{"formula": "Cu2Y3", "sg": "P4/mbm", "xc": "DFT-r2SCAN", "density [g/cm³]": 5.56, "energy above competing phases [meV/atom]": 69, "cohesive energy [eV/atom]": 4.16, "states at Fermi level [per eV per atom]": 1.55}
{"formula": "rocksalt lead telluride", "xc": "DFT-HSE06", "calculated least direct gap [eV]": 1.15, "lab value": "smallest direct gap = 0.32 eV (rocksalt, 300 K)"}
{"formula": "Magnéli phase tetravanadium heptoxide", "xc": "r2SCAN+DMFT at 600 K", "magnetic ions' share of the states at the poorer edge of the gap by DMFT, taken as 0 if there is no gap or a wide band sets it [%]": 44}
{"formula": "Mn2FeNbO6", "sg": "R3", "xc": "r2SCAN+U", "energy of formation [eV per atom]": -2.30}
{"formula": "sodium sulphide", "sg": "P6_3/mmc", "xc": "DFT-r2SCAN", "energy of formation [eV per atom]": -1.18, "lab value": "Na2S (cubic, Fm-3m): formation enthalpy = -372 kJ/mol (298 K)"}
{"formula": "Cu4Pt5", "sg": "I4/mmm", "xc": "DFT-r2SCAN", "net moment [μB per atom]": 0.00}
{"formula": "TiScP", "sg": "P4/nmm", "case": "no spin", "xc": "DFT-r2SCAN", "energy of formation [eV per atom]": -1.24}
{"formula": "Ba2HOI", "sg": "Cmme", "xc": "derived from diffusion Monte Carlo on cohesion (with LDA's fixed nodes) and from the RPA on formation and cohesion (on r2SCAN's orbitals)", "shortfall of the RPA's cohesive energy [eV per atom]": 0.18}